Calculations on hydroxylated bixbyite In<sub>2</sub>O<sub>3</sub>(111) (3.4 bridging OH nm⁻²) after exchange of 2.3 OH nm⁻² for Cl (1.78 nm² supercell) with r2SCAN+rVV10 (remark: from a provisional projection) yield a mean Cl-In ICOHP (added Cl bonded to 2 In) of -2.86 eV and a mean Cl-In bond order ICOBI (added Cl bonded to 2 In) of 0.40.